1. SrCoRuGe2 (#119), neutral cobalt monovacancy, 25 atoms per supercell: r²SCAN average outward breathing displacement of the defect's nearest neighbours 0.040 Å, max. displacement of host atoms 0.086 Å